{"compound": "Σ = 7 (123) CSL boundary in molybdenum with its crowded site vacant in a 2-fold cell", "method": "r²SCAN (on a learned potential's structure, mesh ang: 32)", "segregation energy per defect [eV]": -1.72, "boundary energy γ [J/m2]": 2.701}
{"compound": "Ru (11-24) grain boundary with C at interstitial site 2", "method": "HSE06 (on a learned potential's structure, coarse mesh)", "segregation energy per defect [eV]": -1.32}